Simulation summary

FeNiB$_2$ (#31), (100) facet, 4.6 Å film by DFT (PBE) (remark: doubtful) → average nearest-neighbor distance ⟨d$_{NN}$⟩ 1.939 angstrom, film thickness (nucleus to nucleus) 3.151 angstrom, minimum distance between any two atoms 1.818 angstrom
Nb3CN2 (Immm), (010) surface, 4.4 Å film by DFT (PBE) → average nearest-neighbor distance ⟨d$_{NN}$⟩ 2.154 angstrom, film thickness (nucleus to nucleus) 2.674 angstrom, minimum distance between any two atoms 2.127 angstrom